Compound & Case & Theory & Remark & Result \\
\hline
pristine Rh(111) & Cl atom (bonded to 3 Rh of the surface) of reacted SiCl4 (split into Cl3Si (on Rh) and Cl (on Rh)), θ = 1.01 nm⁻² & r2SCAN ΔSCF on r2SCAN+rVV10 geometries & not checked against measurements; other products may be lower & Cl 2p3/2 core-level shift (CLS) from Cl bound to Si in gas-phase SiCl$_4$ after conversion to the vacuum scale by adding the adsorbate-free surface's work function -2.95 eV; initial-state component of the Cl 2p3/2 binding energy shift with respect to Cl bound to Si in gaseous SiCl$_4$, vacuum-referenced by adding the adsorbate-free surface's work function 0.62 eV; electronic relaxation part of the work-function-corrected chlorine 2p3/2 XPS shift vs. Cl attached to Si in SiCl$_4$ vapour (Φ of the adsorbate-free surface added) -3.57 eV \\
α-cristobalite SiO2(101) with 4.9 single silanols per nm² & Cl atom (in C2H5Cl3Mo; bonded to Mo; accepting an H bond from O) of the adsorbed product of the step O-MoCl4* + BEt3 → O-MoEtCl3* + BEt2Cl (earlier: MoCl5 binds at O-H and loses Cl as HCl), coverage 0.61 per nm² & PBEsol ΔSCF on r2SCAN+rVV10 geometries & not checked against measurements; the product may have lower forms & chemical shift ΔE$_b$ of the chlorine 2p3/2 binding energy relative to chlorine bonded to hydrogen in HCl vapour -2.16 eV \\
Si(111) with a full monolayer of F, one bound to each top Si atom & Cl atom (bonded to Si of the surface) of reacted HfCl4 (split into Cl3FHf (with F from the slab, on F) and Cl (on Si)), θ = 0.87 nm⁻² & HSE06 ΔSCF on r2SCAN+rVV10 geometries & not checked against measurements; an idealized termination; other products may be lower & chemical shift ΔE$_b$ of the chlorine 2p3/2 binding energy relative to chlorine bonded to hafnium in HfCl$_4$ vapour -0.76 eV \\
amorphous Al$_2$O$_3$ with a surface OH density of 7.2 nm⁻² & Cl atom (bonded to Ta; accepting an H bond from O; one of 4 alike) of intact adsorbed TaCl5, θ = 0.90 nm⁻² & PBEsol ΔSCF on r2SCAN+rVV10 geometries & not checked against measurements; one small patch, and a learned potential made the glass; the surface is metastable, as it has a lower form; a bond of the surface opens & Cl 2p3/2 core-electron binding energy shift (ΔCEBE) from Cl attached to Ta by a bond of 2.27 Å in gaseous TaCl$_5$ -2.97 eV \\
bare Ir(111) & Cl atom (bonded to Al) of intact adsorbed AlCl3, coverage 0.98 per nm² & PBEsol ΔSCF on r2SCAN+rVV10 geometries & not checked against measurements & Cl 2p3/2 core-level shift (CLS) from Cl bound to Al in gas-phase AlCl$_3$ after conversion to the vacuum scale by adding the adsorbate-free surface's work function -2.63 eV \\
bare Ru(0001) & Cl atom (bonded to Si, and to Ru of the surface) of intact adsorbed SiMe3Cl, coverage 0.99 per nm² & PBEsol ΔSCF on r2SCAN+rVV10 geometries & not checked against measurements; at best metastable, as a reacted form is lower & core-level Cl 2p3/2 binding-energy shift (relative to Cl bonded to Si in gaseous SiMe3Cl, after adding the adsorbate-free surface's work function) -0.50 eV \\
bare RuAl (110) substrate & Cl atom (bonded to 2 Ru and Al of the surface; one of 3 alike) of reacted GeCl4 (split into ClGe (on Ru) and 3 × Cl (on Al and Ru)), θ = 1.00 nm⁻² & RPBE ΔSCF on r2SCAN+rVV10 geometries & not checked against measurements; other products may be lower & Cl 2p3/2 core-level shift (CLS) from Cl bound to Ge in gas-phase GeCl$_4$ after conversion to the vacuum scale by adding the adsorbate-free surface's work function -2.88 eV \\
(0001) surface of β-Si$_3$N$_4$ with NH$_2$ and NH coverages of 6.0 and 6.0 nm⁻² & Cl atom (in Cl2Hf; bonded to Hf; one of 2 alike) of the adsorbed product of the step N-H* + N-HfCl3* → (N)2HfCl2* + HCl (earlier: HfCl4 binds at N-H and loses Cl as HCl), θ = 0.67 nm⁻² & HSE06 ΔSCF on r2SCAN+rVV10 geometries & not checked against measurements; the product may have lower forms & chemical shift ΔE$_b$ of the chlorine 2p3/2 binding energy relative to chlorine bonded to hafnium in HfCl$_4$ vapour -3.99 eV \\
clean amorphous InGaZnO$_4$ surface & Cl atom (in ClH2Si; bonded to Si, and to Zn of the surface) of reacted SiH2Cl2 (split into ClH2Si (on O and Zn) and Cl (on Ga)), θ = 0.86 nm⁻² & r2SCAN ΔSCF on r2SCAN+rVV10 geometries & not checked against measurements; one small patch, and a learned potential made the glass; other products may be lower & chemical shift ΔE$_b$ of the chlorine 2p3/2 binding energy relative to chlorine bonded to silicon in SiH$_2$Cl$_2$ vapour -0.30 eV; Cl 2p3/2 initial-state shift vs. Si-bound Cl in SiH$_2$Cl$_2$(g) 1.19 eV; electronic relaxation part of the chlorine 2p3/2 XPS shift, referenced to Cl attached to Si in SiH$_2$Cl$_2$ vapour -1.49 eV \\
clean m-ZrO$_2$($\bar{1}$11) & Cl atom (in Cl4Si2; bonded to Si; Cl-Si 2.03 Å; one of 2 alike) of reacted Si2Cl6 (split into Cl4Si2 (on O and Zr) and 2 × Cl (on Zr)), θ = 0.75 nm⁻² & r2SCAN ΔSCF on r2SCAN+rVV10 geometries & not checked against measurements; other products may be lower & chemical shift ΔE$_b$ of the chlorine 2p3/2 binding energy relative to chlorine bonded to silicon in Si$_2$Cl$_6$ vapour -1.03 eV; Cl 2p3/2 initial-state shift vs. Si-bound Cl in Si$_2$Cl$_6$(g) -0.13 eV; electronic relaxation part of the chlorine 2p3/2 XPS shift, referenced to Cl attached to Si in Si$_2$Cl$_6$ vapour -0.90 eV \\
bare NiAl (110) substrate & Cl atom (bonded to Ni and 2 Al of the surface; one of 2 alike) of reacted Cl2 (split into 2 × Cl (on Al and Ni)), θ = 1.08 nm⁻² & PBEsol ΔSCF on r2SCAN+rVV10 geometries & not checked against measurements; other products may be lower & Cl 2p3/2 core-level shift vs. Cl-bonded Cl in gaseous Cl$_2$ (adsorbate-free surface work function added to the binding energy) -4.28 eV \\
bare AlN (10$\bar{1}$0) substrate & Cl atom (in Cl3Si; bonded to Si; one of 2 alike) of reacted SiCl4 (split into Cl3Si (on Al and N) and Cl (on Al)), θ = 1.08 nm⁻² & PBEsol ΔSCF on r2SCAN+rVV10 geometries & not checked against measurements; other products may be lower & chemical shift ΔE$_b$ of the chlorine 2p3/2 binding energy relative to chlorine bonded to silicon in SiCl$_4$ vapour -1.80 eV \\
pristine Cu(111) & Cl atom (bonded to 3 Cu of the surface) of the adsorbed product of the step MoO2Cl2 → MoO2Cl* + Cl*, θ = 1.14 nm⁻² & RPBE ΔSCF on r2SCAN+rVV10 geometries & not checked against measurements; the product may have lower forms & Cl 2p3/2 core-level shift (CLS) from Cl bound to Mo in gas-phase MoO$_2$Cl$_2$ after conversion to the vacuum scale by adding the adsorbate-free surface's work function -3.44 eV \\
hydroxylated monoclinic HfO2(-111), with 2.3 terminal OH and 2.3 bridging OH per nm² & Cl atom (in Cl4Mo; bonded to Mo) of the adsorbed product of the step O-H* + MoCl5 → O-MoCl4* + HCl, coverage 0.76 per nm² & HSE06 ΔSCF on r2SCAN+rVV10 geometries & not checked against measurements; the product may have lower forms & chemical shift ΔE$_b$ of the chlorine 2p3/2 binding energy relative to chlorine bonded to hydrogen in HCl vapour -4.05 eV \\
bare TiN(100) & Cl atom (bonded to Ti of the surface) of reacted SiH2Cl2 (split into ClH2Si (on Ti) and Cl (on Ti)), coverage 0.86 per nm² & PBEsol ΔSCF on r2SCAN+rVV10 geometries & not checked against measurements; other products may be lower & Cl 2p3/2 core-level shift (CLS) from Cl bound to Si in gas-phase SiH$_2$Cl$_2$ after conversion to the vacuum scale by adding the adsorbate-free surface's work function -5.58 eV \\
pristine W(110) & Cl atom (bonded to 3 W of the surface) of reacted AlMe2Cl (split into C2H6Al (on W) and Cl (on W)), θ = 0.88 nm⁻² & PBEsol ΔSCF on r2SCAN+rVV10 geometries & not checked against measurements; other products may be lower & core-level Cl 2p3/2 binding-energy shift (relative to Cl bonded to Al in gaseous AlMe2Cl, after adding the adsorbate-free surface's work function) -0.72 eV \\